Computed values

When a surface Si atom (bonded to Si and 2 Ge, and to O of the adsorbate; 1.5 Å below the adsorbate-free surface's top heavy atom) beside reacted AlMe2(OiPr) (turned into C5H14AlO2 (with OH from the slab, on Si)) on (100) surface of Si₀.₅Ge₀.₅ with each dimer capped by OH at silicon and H at germanium, the groups alternating sides along the row (0.82 nm⁻² coverage) is calculated with r²SCAN on r²SCAN+rVV10 geometries (remark: one random arrangement of the alloy; other products may be lower), the net Bader charge of the silicon atom in the ground state is 0.90 e and the Q_Bader of Si (final state, incl. core-hole charge) is 0.11 e.

We ran DFT-r2SCAN on Si_i in amorphous TaB₂ (inserted into the largest voids, then relaxed, average over sites) (remark: a learned potential made the glass) and found that its q_Bader(Si) at the energy minimum is 0.64 e, its VB(Si), relaxed site is 10.7 Å³, its magnetic moment of Si at its equilibrium site is 0 μ_B and its relaxed NN distance around Si is 2.02 angstrom.

We ran r²SCAN on r²SCAN+rVV10 geometries on a Si atom (bonded to 2 H and 2 N, and to O of the surface) of intact adsorbed SiH2(NEt2)2 on hydroxylated m-ZrO₂(1̄11) at a bridging OH coverage of 4.5 nm⁻² (0.75 nm⁻² coverage) (remark: a bond of the surface opens) and found that its net Bader charge of the silicon atom in the ground state is 2.97 e, its Q_Bader of Si (final state, incl. core-hole charge) is 2.58 e and its Bader electrons gained by the adsorbate upon core-hole creation (overestimates the charge transfer) is 0.33.

When a Si atom (bonded to O and 3 C) of intact adsorbed SiMe3(OH) on Ru(0001)-p(2×2)-O (θ = 1/4, hcp sites) (0.99 nm⁻² coverage) is calculated with r²SCAN on r²SCAN+rVV10 geometries (remark: the hole is probably overscreened in this small cell), the Q_Bader of Si (final state, incl. core-hole charge) is 2.20 e and the Bader electrons gained by the adsorbate upon core-hole creation (overestimates the charge transfer) is 0.26.

When a Si atom (bonded to 3 O at 1.64 to 1.70 Å and 1 N at 1.74 Å; bonded to the added N; 3.0 Å into the amorphous SiO2 from the electrode's outer plane) at N on O's site (1.5 Å outside the electrode's outer plane) in a stack of a-SiO₂ between two Mo(110) contacts (1.8 extra O/nm²) is calculated with DFT-r2SCAN (remark: one small model of the interface; the stack has a lower, rebuilt form), the ground-state net Bader charge on the silicon atom is 3.26 e and the on-site electron population difference, core-hole state minus ground state, in bands within ~1 eV of EF is 0.03.

We ran DFT-r2SCAN on diffusion of interstitial silicon in tetragonal IrO₂ (space group P4₂/mnm) and found that its net atomic charge of Si from Bader analysis, lowest-energy state is 3.26 e, its magnetic moment of the silicon atom in the minimum-energy configuration is 0 μ_B, its ground-state relaxation volume is 15.3 Å³ and its shortest Si-O distance in the lowest-energy state is 1.67 angstrom.

When a Si atom (in C3H9Si; bonded to 3 C, and to As of the surface) of the adsorbed product of the step SiMe3(NMe2) → SiMe3* + NMe2* on bare InAs(110) surface (0.64 nm⁻² coverage) is calculated with r²SCAN on r²SCAN+rVV10 geometries (remark: the product may have lower forms), the net Bader charge of the silicon atom in the ground state is 2.56 e, the Q_Bader of Si (final state, incl. core-hole charge) is 1.35 e and the Bader electrons gained by the adsorbate upon core-hole creation (overestimates the charge transfer) is 0.86.

When Al on B's site next to Si on B's site in h-BN (space group P63/mmc) (at the measured lattice, charge -1, atom: Si with 3 N at 1.72 to 1.76 Å and 1 B at 2.13 Å, part of the defect) is calculated with DFT-r2SCAN, the net Bader charge on Si in the ground state is 2.25 e.

We ran r²SCAN on r²SCAN+rVV10 geometries on a surface Si atom (bonded to 3 Si, and to N of the adsorbate; 2.7 Å below the adsorbate-free surface's top heavy atom; one of 2 alike) beside reacted NF3 (split into N (on Si) and 3 × F (on Si)) on Si(100)-(2×1), with one F on each dimer atom (coverage 0.85 per nm²) (remark: other products may be lower) and found that its net Bader charge of the silicon atom in the ground state is 0.82 e and its Q_Bader of Si (final state, incl. core-hole charge) is -0.37 e.

We ran r²SCAN on r²SCAN+rVV10 geometries on a surface Si atom (bonded to 4 Ni and Si, and to C and B of the adsorbate; level with the adsorbate-free surface's top heavy atom) beside intact adsorbed BMe3 on clean NiSi(010) surface (indexed in Pnma with b as the shortest axis) (0.89 nm⁻² coverage) (remark: the thin slab distorts; the surface is metastable, as it has a lower form) and found that its net Bader charge of the silicon atom in the ground state is 0.66 e and its Q_Bader of Si (final state, incl. core-hole charge) is -0.18 e.

When a Si atom (bonded to 2 H and 2 N) of intact adsorbed SiH2(NEt2)2 on amorphous Al2O3 with 7.2 OH per nm² (coverage 0.45 per nm²) is calculated with r²SCAN on r²SCAN+rVV10 geometries (remark: one small patch, and a learned potential made the glass; the surface is metastable, as it has a lower form), the net Bader charge of the silicon atom in the ground state is 2.85 e, the Q_Bader of Si (final state, incl. core-hole charge) is 2.37 e and the Bader electrons gained by the adsorbate upon core-hole creation (overestimates the charge transfer) is 0.13.

We ran r²SCAN on r²SCAN+rVV10 geometries on a Si atom (in ClSi; bonded to Cl, and to 4 W of the surface) of reacted SiCl2 (split into ClSi (on W) and Cl (on W)) on clean W(110) (0.88 nm⁻² coverage) (remark: other products may be lower) and found that its net Bader charge of the silicon atom in the ground state is 0.44 e, its Q_Bader of Si (final state, incl. core-hole charge) is -0.20 e and its Bader electrons gained by the adsorbate upon core-hole creation (overestimates the charge transfer) is 1.43.

We ran r²SCAN on r²SCAN+rVV10 geometries on a Si atom (in Cl3Si; bonded to 3 Cl, and to Hf of the surface) of the adsorbed product of the step SiCl3* → SiCl2* + Cl* (earlier: Si2Cl6 dissociates at its bond to SiCl3; SiCl3 = trichlorosilyl) on bare monoclinic HfO2(-111) (coverage 0.76 per nm²) (remark: the product may have lower forms) and found that its net Bader charge of the silicon atom in the ground state is 1.59 e, its Q_Bader of Si (final state, incl. core-hole charge) is 1.30 e and its Bader electrons gained by the adsorbate upon core-hole creation (overestimates the charge transfer) is 0.28.

We ran DFT-r2SCAN on interstitial iridium in β-N₄Si₃ (charge state -3) and found that its Bader effective charge of an individual Si atom at a distance of 2.3 Å from the defect center is 2.93 e, its mean Bader charge on the 2 Si atoms in the lower-valued of 2 groups at 2.4 Å from the defect centre is 2.83 e, its Bader charge on a single Si atom at 2.4 Å from the defect centre, the higher of 2 distinct values there is 2.99 e, its Bader effective charge of an individual N atom at a distance of 2.6 Å from the defect center is -2.28 e, its Bader effective charge of an individual N atom at a distance of 2.7 Å from the defect center is -2.30 e and its Bader effective charge of an individual N atom at a distance of 2.8 Å from the defect center is -2.27 e.